Computed values

Compound	Space group	Functional	Result
SrAl2O4	P63	r²SCAN	elastic constant (C11) 164 GPa; elastic constant (C12) 78.2 GPa; elastic constant (C13) 46.6 GPa; elastic constant (C33) 135 GPa; elastic constant (C44) 46.6 GPa
triclinic Na4O2F6	P-1	r²SCAN	energy above hull 76 meV/atom; cohesive energy 3.19 eV/atom; density 2.49 g/cm³